Computed values

BaCdBiF (space group P4/nmm) was studied in PET-MAD-S 1.6 (machine-learned potential), where its lowest zone-center optical phonon frequency (negative if imaginary) equals 36.53 cm^-1.

Within SevenNet-l3i5 (machine-learned potential), Ca2FeI6 (space group Fm-3m) is found to have a lowest zone-center optical phonon frequency (negative if imaginary) of -123.0 cm^-1.

InAs (space group P63/mmc) was studied in PET-OMat-S (machine-learned potential), where its lowest zone-center optical phonon frequency (negative if imaginary) equals 62.88 cm^-1.

Within LDA, Sb2S3 (space group R-3m) is found to have a lowest zone-center optical phonon frequency (negative if imaginary) of 63.45 cm^-1.

NiSi (space group Pmmn) was studied in MACE-MPA-0 (machine-learned potential) (remark: doubtful), where its lowest zone-center optical phonon frequency (negative if imaginary) equals 155.7 cm^-1.

HgCdZnTe3 (space group P3m1) was studied in SevenNet-0+D3(BJ) (machine-learned potential), where its lowest zone-center optical phonon frequency (negative if imaginary) equals 20.39 cm^-1.

Zr2Ni (space group I4/mcm) was studied in EAM (force field), where its lowest zone-center optical phonon frequency (negative if imaginary) equals 93.86 cm^-1.

Within GFN1-xTB (tight binding), ordered InP0.25As0.75 (space group R3m) is found to have a lowest zone-center optical phonon frequency (negative if imaginary) of 10.04 cm^-1.

SrZrTe3 (space group P63/mmc) was studied in PET-OMat-S (machine-learned potential), where its lowest zone-center optical phonon frequency (negative if imaginary) equals -68.32 cm^-1.

KInCu2O4 (space group Amm2) was studied in SevenNet-0 (machine-learned potential), where its lowest zone-center optical phonon frequency (negative if imaginary) equals -230.8 cm^-1.

Within PBE, 2H delafossite CuInO2 (+1.6% biaxial strain in the (11-20) plane) is found to have a lowest zone-center optical phonon frequency (negative if imaginary) of 40.43 cm^-1.

Within LDA, nickeline (NiAs) (space group P63/mmc) is found to have a lowest zone-center optical phonon frequency (negative if imaginary) of 121.0 cm^-1.

Lu2VCrO6 (space group P4/mmm) was studied in SevenNet-0 (machine-learned potential), where its lowest zone-center optical phonon frequency (negative if imaginary) equals -247.6 cm^-1.

Within PET-OMat-S (machine-learned potential), TaNb2VN4 (space group R3m) is found to have a lowest zone-center optical phonon frequency (negative if imaginary) of 84.28 cm^-1.

Within SevenNet-l3i5 (machine-learned potential), TaNb3Se8 (space group P2/m) is found to have a lowest zone-center optical phonon frequency (negative if imaginary) of 50.44 cm^-1.

Within PET-MAD-S 1.6 (machine-learned potential), ZnO (space group F-43m) (+2% biaxial strain in the (111) plane, other dimensions held) is found to have a lowest zone-center optical phonon frequency (negative if imaginary) of 359.8 cm^-1.

Ge2CO2 (space group I-4m2) was studied in PBE+D3(BJ), where its lowest zone-center optical phonon frequency (negative if imaginary) equals 161.5 cm^-1 and its average electronic part of the relative permittivity equals 5.024.

Within LDA, Sn2GeSe6 (space group P-31m) (+1.2% biaxial strain in the (0001) plane) is found to have a lowest zone-center optical phonon frequency (negative if imaginary) of 54.87 cm^-1.

Within CHGNet 0.3.0 (machine-learned potential), Hf2Ag (space group I4/mmm) (+1.5% biaxial strain in the (001) plane) (remark: doubtful: it relaxed to a cell whose proportions differ from the given one's by over 8%) is found to have a lowest zone-center optical phonon frequency (negative if imaginary) of 61.42 cm^-1.

half-Heusler NbFeSb (+6.75% shear strain between [001] and [110]) was studied in r2SCAN, where its lowest zone-center optical phonon frequency (negative if imaginary) equals 204.7 cm^-1.

ordered W0.5Mo0.5N (space group P-3m1) was studied in PET-OMat-S (machine-learned potential), where its lowest zone-center optical phonon frequency (negative if imaginary) equals 130.5 cm^-1.

Within MACE-MPA-0 (machine-learned potential), SnZn6O7 (space group Imm2) is found to have a lowest zone-center optical phonon frequency (negative if imaginary) of 41.57 cm^-1.

rutile SnO2 (space group P42/mnm) was studied in revPBE, where its lowest zone-center optical phonon frequency (negative if imaginary) equals 53.98 cm^-1.

gamma-CuBr (space group F-43m) (+2% biaxial strain in the (111) plane) was studied in PBE, where its lowest zone-center optical phonon frequency (negative if imaginary) equals 110.3 cm^-1.